Computed values

formula & system & method & remark & interaction energy at a separation of 1.4 Å [eV] & interaction energy at a separation of 1.5 Å [eV] & interaction energy at a separation of 1.6 Å [eV] & interaction energy at a separation of 1.8 Å [eV] & interaction energy at a separation of 2 Å [eV] \\
\hline
isolated Li⁰–Co⁰ atom pair & lowest electronic state found, relative to the separate atoms & scalar-relativistic CCSD(T) & not checked against measurements & 2.187 & 1.258 & 0.543 & -0.415 & -0.913 \\